DFT results

| compound | functional | remark | result |
|---|---|---|---|
| Cmcm ZrSi2(021) on I41/amd MoB(001) | r2SCAN+rVV10 | - | work of separation 3.14 J/m²; shortest distance across 1.89 Å; contact potential 0.272 eV |
| AlSb(110) on an YN(100) substrate | r2SCAN+rVV10 | - | work of separation 0.733 J/m²; shortest distance across 1.92 Å; interface dipole 2.02 eV |
| WS2(0001) on a Bi2GeTe4(0001) substrate | r2SCAN+rVV10 | - | work of separation 0.258 J/m²; shortest distance across 3.48 Å; interface dipole 0.0505 eV |
| Pca21 Bi2MoO6(120) on C2/c Ta2O5(110), fit 2 | r2SCAN+rVV10 | - | work of separation 1.17 J/m²; shortest distance across 1.98 Å |
| Pt(100) on a Ni3P(110) substrate | r2SCAN+rVV10 | - | work of separation 3.54 J/m²; shortest distance across 2.29 Å; contact potential 0.896 eV |
| TiSb2(110) on an Al(111) substrate | r2SCAN+rVV10 | - | work of separation 1.78 J/m²; shortest distance across 2.71 Å; contact potential 0.496 eV |
| BaNb7O9(001) on a body-centered cubic W(100) substrate | r2SCAN+rVV10 | - | work of separation 2.57 J/m²; shortest distance across 2.11 Å; contact potential -1.27 eV |
| CsICl2(10-11) on a Ca3V2O8(11-2) substrate | r2SCAN+rVV10 | - | work of separation 0.491 J/m²; shortest distance across 2.14 Å; interface dipole 1.32 eV |
| BeSe(110) on a BaCu2O2(100) substrate | r2SCAN+rVV10 | - | work of separation 0.356 J/m²; shortest distance across 2.37 Å; interface dipole -0.127 eV |
| P21/m In6S7(001) on R-3m TlSbTe2(0001) | r2SCAN+rVV10 | - | work of separation 0.291 J/m²; shortest distance across 3.01 Å; interface dipole 0.978 eV |
| HfN(100) on a Bi12SiO20(100) substrate | r2SCAN+rVV10 | this method failed a lab check: work of separation | work of separation 2.52 J/m² |
| Zr3Si(100) on a Cr3C2(001) substrate | r2SCAN+rVV10 | - | work of separation 4.28 J/m²; shortest distance across 2.32 Å; contact potential -1.08 eV |
| Ir3Si4(100) on a LaRu2(100) substrate | r2SCAN+rVV10 | - | work of separation 3.93 J/m²; shortest distance across 2.28 Å; contact potential 0.862 eV |
| Rh2O3(100) on an YTaO4(001) substrate | r2SCAN+rVV10 | - | work of separation 2.40 J/m²; shortest distance across 1.99 Å; interface dipole -0.504 eV |
| SiGe(110) on a KZnF3(110) substrate | r2SCAN+rVV10 | - | work of separation 1.40 J/m²; shortest distance across 1.65 Å; interface dipole 0.457 eV |
| AlInN2(110) [wurtzite (10-10)] on a SrNb2O6(101) substrate | r2SCAN+rVV10 | - | work of separation 1.83 J/m²; shortest distance across 1.77 Å; interface dipole -0.222 eV |
| Pt(110) on an Ag3AsS3(11-20) substrate | r2SCAN+rVV10 | this method failed a lab check: work of separation | work of separation 2.13 J/m² |
| TiSe2(0001) on a Cu2GeS3(010) substrate, coincidence cell 2 | r2SCAN+rVV10 | this method failed a lab check: work of separation | work of separation 0.228 J/m² |
| CsAgO(110) on a ZnSe(110) substrate | r2SCAN+rVV10 | - | work of separation 0.285 J/m²; shortest distance across 2.71 Å; interface dipole -1.37 eV |
| OsAl2(001) on a KCl(100) substrate | r2SCAN+rVV10 | - | work of separation 0.360 J/m²; shortest distance across 3.01 Å; interface dipole 1.84 eV |
| BaBr2(100) on an InP(110) substrate | r2SCAN+rVV10 | - | work of separation 0.393 J/m²; shortest distance across 2.73 Å; interface dipole -0.110 eV |
| Ag(001) on Mg2SiO4(100) (olivine structure) | r2SCAN+rVV10 | this method failed a lab check: a work of adhesion's change between two substrates | work of separation 0.850 J/m²; work of adhesion (at most twice the metal's surface energy) 0.848 J/m²; contact angle 110 degrees |
| Pnma Ir3Si4(100) on P-6m2 WC(10-11) | r2SCAN+rVV10 | - | work of separation 4.25 J/m²; shortest distance across 1.90 Å; contact potential 0.615 eV |
| SrCl2(110) on a SrTiO3(110) substrate | r2SCAN+rVV10 | - | work of separation 0.639 J/m²; shortest distance across 2.38 Å; interface dipole -0.616 eV |